- hexagonal Ba-Cu compound BaCu [P6₃/mmc, no. 194], +3.6% biaxial strain in the (11-20) plane, other dimensions held: PET-MAD-S 1.6 (machine-learned potential) energy difference ΔE with respect to the unstrained lattice 11.08 meV per atom, mean in-plane normal stress in the tension-positive convention 1.269 GPa
- zinc telluride (ZnTe), -1.6% uniaxial strain along [001]: bond-order (force field) energy difference ΔE with respect to the unstrained lattice 0.897 meV per atom, σ (uniaxial, tension positive) -0.642 GPa
- hcp copper, +1% biaxial strain in the (11-20) plane: GFN1-xTB (tight binding) energy difference ΔE with respect to the unstrained lattice 0.670 meV per atom, mean in-plane normal stress in the tension-positive convention 0.915 GPa
- hexagonal copper germanide (Cu₃Ge) [P6̄m2, no. 187], +0.75% biaxial strain in the (0001) plane: DFT-PBE (remark: doubtful) energy difference ΔE with respect to the unstrained lattice 0.786 meV per atom